Simulation summary

| formula | space group | system | method | remark | result |
|---|---|---|---|---|---|
| IrNiSi | No. 129 | (1 0 0)-oriented surface, 12.2 Å slab | r2SCAN meta-GGA | - | work function 5.2 eV |
| CaRuO3 | No. 182 | point defect Y_Ca, 1-in-6 replacement | TPSS | - | density of states within about 0.4 eV of the Fermi level 0.572 states/eV per atom |
| ScBiSb2Se6 | No. 8 | sheet, 1 monolayer | rVV10 | - | hole mass (harmonic mean over directions) 0.941 m_e |
| MoPAs | No. 12 | point defect Te_P, 1-in-12 replacement | DFT (PBEsol) | - | density of states within about 0.4 eV of the Fermi level 0.341 states/eV per atom |
| Ba2Ag | No. 164 | - | DFT (PBEsol) | - | density of states within about 0.2 eV of the Fermi level 1.014 states/eV per atom; shear modulus (Hill average) 4.83 GPa; Young's modulus (Hill average) 12.67 GPa; elastic constant C11 20.77 GPa; elastic constant C12 7.55 GPa; elastic constant C13 7.44 GPa |
| Sc4AuGa3 | No. 123 | - | r2SCAN meta-GGA | - | lattice constant a 3.365 Å; lattice constant c 13.35 Å; density 6.438 g/cm³; mean distance to the nearest neighbour 2.902 Å; shortest distance between two atoms 2.894 Å |
| FeSi2 | No. 64 | point defect Bi_Si (site 1 of 2), 1-in-16 replacement | r²SCAN+rVV10 | - | net spin moment of the cell 1 μB; largest spin moment on one atom 0.513 μB |
| Co4Ni5 | I4/mmm | (100) surface, 7.4 Å film | r²SCAN+SOC | - | net magnetic moment 1.3 μB/atom |
| ordered Rb1.5K0.5CuP | No. 6 | point defect V_Rb[0] (site 3 of 3), calculated in a cell of 32 atoms | N12 | doubtful | net spin moment of the cell 0.237 μB; largest spin moment on one atom 0.025 μB |
| Ba2Ga3Si | P-6m2 | - | r2SCAN meta-GGA | - | lattice constant a 4.323 Å; lattice constant c 10.32 Å |
| InAl2PSb2 | No. 156 | (11-20)-oriented surface, 6.4 Å slab | DFT (PBEsol) | - | theoretical band gap 0.2 eV |
| ordered Cd0.5Mg0.25Zn0.25O | No. 1 | - | DFT (PBEsol) | - | formation energy -1.5 eV/atom |
| InSiTe3 | No. 162 | point defect Sn_In, 1-in-6 replacement | BEEF-vdW | - | theoretical gap between filled and empty levels 0.000 eV |
| BaIrPdIn2 | No. 129 | (1 0 0)-oriented surface, 4.7 Å slab | r2SCAN meta-GGA | - | work function 2.8 eV |
| Ti2AlC MAX phase | No. 194 | point defect Co_Ti, 1-in-16 replacement | r²SCAN+rVV10 | - | density of states within about 0.4 eV of the Fermi level 0.475 states/eV per atom |
| SrClBr | No. 129 | point defect Br_i[0], calculated in a cell of 24 atoms | r²SCAN+rVV10 | - | net spin moment of the cell 1 μB; largest spin moment on one atom 0.302 μB |
| BaAg6P2 | No. 123 | point defect V_Ag[0] (14-fold site), calculated in a cell of 36 atoms | r²SCAN+SOC | doubtful | density of states within about 0.4 eV of the Fermi level 0.256 states/eV per atom |
| Ga6N5Sb | No. 6 | - | DFT-LDA | - | density of states within about 0.4 eV of the Fermi level 0.121 states/eV per atom |
| NdRu2Ge2 | I4/mmm | (100) surface, 8.4 Å film | TASK | - | work function 3.8 eV |
| NbGe | - | (001) film, roughly 10 Å in thickness, outermost Nb sites occupied by Mn | DFT (PBEsol) | - | mean distance to the nearest neighbour 2.593 Å; height between the outermost atoms 8.200 Å; distance from a replaced site to the nearest atom of the rest of the film 2.496 Å |
| LaGa2Al4 | No. 65 | - | DFT-LDA | doubtful: it includes the strain energy of another functional's geometry | formation energy -0.3 eV/atom |
| ordered Mg0.5Cd0.5HfTiO5 | No. 8 | - | r2SCAN meta-GGA | - | formation energy -3.2 eV/atom |
| ordered CoAl1.5Ga0.5 | No. 224 | - | BEEF-vdW | - | formation energy -0.2 eV/atom |
| Ag2GeS2Se | No. 36 | (1 1 0)-oriented surface, 12.0 Å slab | DFT (PBEsol) | - | electron affinity 4.6 eV |